First-principles data

When an O atom (neighbours Ga at 1.93 Å (which has 4 O), In at 2.16 Å (5 O), In at 2.17 Å (6 O), In at 2.34 Å (6 O); 2.5 Å from the defect) at an O vacancy (charge 0; the missing O was bonded to 3 In and 1 Ga; nearest metals In at 1.8 Å, In at 2.0 Å, In at 2.2 Å, Ga at 2.4 Å and Ga at 3.3 Å) in InGaZnO4 with an amorphous structure is calculated with LAK with a full core hole on r²SCAN geometries (remark: such values missed their lab check; a learned potential made the glass), the chemical shift of the O K absorption edge onset vs. the same atom with the defect absent is -0.44 eV and the centre-of-gravity shift of the O K-edge absorption spectrum with respect to the same atom in the defect-free cell is -0.18 eV.